DFT results

Ta2W2Ru in P-1 / DFT-LDA / density of states N(E) averaged over approximately E_F ± 0.4 eV: 0.731 states/eV per atom
LaGaAl in P6̄m2 / r2SCAN meta-GGA / bulk resistivity at room temperature: 42.6 μΩ-cm
HfMo₂O₈ in P3̄m1, -3.6% biaxial strain in the (0001) plane / r2SCAN+D3(BJ) / cell volume per atom: 15.9 Å3/atom
Al₃BN₃Sb in P3m1 / DFT (PBEsol) / formation enthalpy: -0.65 eV/atom
HfMo₃S₆Te₂ in P3m1 / HSE06+D3(BJ) / formation enthalpy: -0.95 eV/atom
In₄AlSb₂P₃ in Cm / r2SCAN+D3(BJ) / cell volume per atom: 27.6 Å3/atom
ilmenite CdSnO₃, +1.5% uniaxial strain along [11-20], other dimensions held / DFT-LDA / ΔE vs. the undeformed cell: 2.478 meV/atom / σ (uniaxial, tension positive): 4.089 GPa
Ag₃Al₅ in P4mm / DFT (PBEsol) / bulk resistivity at room temperature: 6.6 μΩ-cm